W2SnS3Se3 in Cm / DD-RSH-CAM+SOC / computed E$_{g}$: 0.52 eV
Cs$_{3}$KLi$_{2}$P$_{2}$ in Pm, no. 6 / SOGGA11 / computed E$_{g}$: 1.53 eV
BaMgPH in P6$_{3}$mc, no. 186 / DFT-HSE06 / computed E$_{g}$: 1.88 eV
BaIr$_{2}$As$_{2}$ in I4/mmm, no. 139 / HISS / computed E$_{g}$: 0.00 eV
CaRuAl$_{2}$ in P4/mmm, no. 123, on the lattice of CaRuGa2 / DFT-HSE06 / computed E$_{g}$: 0.00 eV
GaAl3AsSb3 in R3m, +3% uniaxial strain along [1-100] / PBEsol0 / computed E$_{g}$: 1.24 eV
NaAuP$_{2}$ in Cm, no. 8 / DFT-HSE06 / computed E$_{g}$: 0.65 eV
CaMg2NSb in P4/mmm / SCAN+rVV10 / computed E$_{g}$: 0.32 eV
GaSc$_{4}$N$_{5}$ in Imm2, no. 44 / DFT-HSE06 / computed E$_{g}$: 3.65 eV
gallium niobate in I$\bar{4}$m2, no. 119, on the lattice of AlNbO4 / DD-r2SCANH / computed E$_{g}$: 3.77 eV
Rh2O3(II)-type gallium(III) oxide, +2% biaxial strain in the (100) plane, other dimensions held / r2SCAN+D3(BJ)-ATM / computed E$_{g}$: 2.84 eV [measured: unstrained Ga2O3 (β, C2/m): band gap 4.6 eV]
Ni$_{2}$AuGa in Cmmm, no. 65 / DFT (LDA) / computed E$_{g}$: 0.00 eV
InGaI$_{6}$ in C2, no. 5 / RS-DDH+SOC / computed E$_{g}$: 2.18 eV
Pd$_{4}$PtAg$_{4}$ in I4/mmm, no. 139 / TM / computed E$_{g}$: 0.00 eV
Sr$_{2}$ZnS$_{2}$F$_{2}$ in P$\bar{4}$m2, no. 115 / RS-DDH / computed E$_{g}$: 4.46 eV
CdZnS$_{2}$ in R3m, no. 160, -0.8% uniaxial strain along [0001] / DFT-HSE06 / computed E$_{g}$: 2.48 eV